ZrNb$_2$WSe$_8$ [Pmm2] by BEEF-vdW -> calculated band gap 0.00 eV